Computed values

Crystal  Symmetry  Case  Theory  Remark  net magnetization [μB per atom]  measured
rhombohedral Co3AsO8  R-3m  -  r2SCAN-L  -  0.2  -
TaOsAgO6  P312  +2% biaxial strain in the (0001) plane, other dimensions held  GGA-PBEsol  -  0.2  -
CuCr2Te4  Fd-3m  spins parallel  LDA (VWN)  -  0.8  CuCr2Te4 (normal spinel, Fd-3m): saturation moment per atom = 0.704 μB
cubic Ru3Ge  Pm-3m  -  HSE  -  1.0  -
tetragonal MoAu4Ni3  I4/mmm  at 6 GPa  r²SCAN  -  0.4  -
rhombohedral ScCr2AlO6  R3  +1.6% uniaxial strain along [0001], other dimensions held  GGA-PBEsol  -  0.6  -
cubic BaSrScFeO6  F-43m  on the lattice of BaSrScTiO6  HSE  -  0.3  -
Ti2CoPt2CuAl2  P-4m2  -  r²SCAN  not the ground state  0.3  -
rhombohedral FeIr2Zn  R-3m  spins tetrahedral  AM05  -  0.0  -
D019 WCo3  P63/mmc  +2.4% biaxial strain in the (0001) plane, other dimensions held  r²SCAN  -  0.5  -
tetragonal CoPt4Ni3  I4/mmm  at 3 GPa  GGA-PBEsol  -  0.7  -
rhombohedral V3ZrS8  R-3m  on the lattice of Hf3ZrS8  LDA  -  0.3  -
hexagonal PtNi7  P-6m2  -1.2% biaxial strain in the (0001) plane  r²SCAN  -  0.7  -
rhombohedral MgMnIr2  R-3m  -  v2-sregTM  -  0.0  -
trigonal PdRu6Sn4  P3m1  at 9 GPa  r²SCAN  -  0.3  -
tetragonal PtMn  P4/mmm  +3% biaxial strain in the (100) plane, other dimensions held  AM05  -  0.0  -
tetragonal manganese(II) fluoride  P4/nbm  -  LDA  -  0.0  -
MnB4  Pnnm  +2.25% uniaxial strain along [100]  AM05  -  0.1  -
CuCr5Se8  F-43m  -2.4% biaxial strain in the (001) plane  r2SCAN-L  -  1.1  -
BaPbMnO4  I4mm  -  r²SCAN  -  0.0  -
rhombohedral CrP2Se6  R3  +3% biaxial strain in the (0001) plane  r²SCAN  -  0.2  -
orthorhombic FeWO4Cl  Pmmn  spins parallel  rMS-RPBEl  -  0.7  -
cubic TiIrCo4  F-43m  -  r²SCAN  doubtful  1.2  -
cubic CrAlF6  Fm-3m  -  r2SCAN+rVV10  -  0.4  -